DFT results

r²SCAN run on potassium copper hydride (KCuH3) (I4/mcm, no. 140), +3% biaxial strain in the (001) plane finished: lowest optical phonon at the zone centre (negative if imaginary) = -110.5 cm⁻¹
GGA-PBEsol run on face-centered cubic titanium finished: density = 4.770 g/cm³, mean distance to the nearest neighbour = 2.867 Å, lattice constant a = 4.055 Å, mean distance from the Ti site to its 12 nearest neighbours = 2.867 Å [expt.: Ti (fcc, Fm-3m): a = 4.02 Å (film, nanostructure, nanocrystalline, initial growth stage, ion-beam sputtered); Ti (hcp, P63/mmc): density 4.507 g/cm³ (293 K)]
GGA-PBEsol run on ordered Mg0.5Hg0.5Se (P3m1, no. 156) finished: bulk modulus = 49 GPa
GGA-PBE run on HfZrSe2Te2, free-standing 2D crystal, +1.5% biaxial strain in its plane finished: energy relative to the unstrained cell = 3.866 meV/atom, mean in-plane stress, positive in tension = 0.936 N/m